Simulation summary

Formula	System	Method	Remark	Result
Al vacancy near the Si3N4/Al0.25Ga0.75N interface, polar faces of Al0.25Ga0.75N	distance into Al0.25Ga0.75N from interface 1 of 5.8 Å, interface 1 being the metal-polar (0001) face of Al0.25Ga0.75N against Si3N4, neighbours 4 N	TASK	one site in one model; the same calculation in HSE06 missed its lab check	defect transition level (0/-1) above E_V of Al0.25Ga0.75N 1.20 eV; defect transition level (-1/-2) above E_V of Al0.25Ga0.75N 1.13 eV
an O vacancy near the interface of SiO2 on the polar faces of Al0.25Ga0.75N	5.6 Å into the amorphous SiO2 from interface 1, the metal face, (0001), of Al0.25Ga0.75N against SiO2, at a site bonded to 2 Si	DFT-r2SCAN	one site in one model; not converged with the cell's size; the same calculation in HSE06 missed its lab check	defect transition level (+2/+1) above E_V of Al0.25Ga0.75N 2.17 eV; defect transition level (+1/0) above E_V of Al0.25Ga0.75N 2.31 eV